Computed values

r2SCAN predicts that Sc2S [P4/nmm] (remark: the magnetic order is undecided) has a site magnetic moment (max.) of 0.18 μB, a magnetisation μ_0M of 0.00 T, an absolute spin polarisation at the Fermi level of 0.00 % and a min(E_non-FM) − E_FM of -2 meV per magnetic atom.